crystal & symmetry & case & functional & lowest optical-branch frequency at the BZ center (negative for an imaginary mode) [1/cm] \\
\hline
MnTiF$_6$ (manganese hexafluorotitanate) & Fm$\bar{3}$m, No. 225 & - & GGA-PBEsol & -26.68 \\
Zn$_2$CdSe$_3$ & P3m1, No. 156 & P = 4.5 GPa & PET-OMAD-S (machine-learned potential) & 29.74 \\
PbSn$_3$Si$_2$ & Imm2, No. 44 & - & GGA-PBEsol & 29.68 \\
Ti3Pb & P63/mmc & - & GAM & 71.25 \\